{"compound": "metastable Al-terminated θ-CuAl2(001)/N-terminated WC-type TaN(0001) coincidence interface with Cl substituting for Cu", "system": "solute on the most compressed Cu site, one per 1.08 nm², 3:15 cell match, 15° rotation, TaN strain 0.1% and -3.7%", "method": "r²SCAN", "remark": "not checked against measurements; an idealized interface, with no sites tried inside the TaN; the clean interface may be only metastable; a lower structure may exist; the solute relaxes over 1 Å off that site", "segregation energy from its most stable form, off the lattice sites beside an empty Cu site, in bulk CuAl2 (negative if bound) [eV]": -0.92}
{"compound": "S-for-Cu substitution at the metastable Σ5 (310)[001] STGB of θ-CuAl2", "system": "one solute per 0.91 nm² of boundary area", "method": "r²SCAN", "remark": "not checked against measurements; the solute relaxes over 1 Å off that site", "segregation energy from its most stable form, off the lattice sites beside an empty Cu site, in bulk CuAl2 (negative if bound) (most stable site) [eV]": -1.47}